{"compound": "substitutional nitrogen (N_O) near the interface in an amorphous Al2O3-on-InGaZn4O7 stack, both layers amorphous", "system": "6.4 Å into the amorphous InGaZn4O7 from interface 1, at a site bonded to 1 Ga + 1 In + 2 Zn", "method": "TASK", "remark": "one site in one model; a metastable level in HSE06; the glass itself may hold the carrier; the same calculation in HSE06 missed its lab check", "transition level above valence band of amorphous InGaZn4O7 (0/-1) [eV]": 0.18}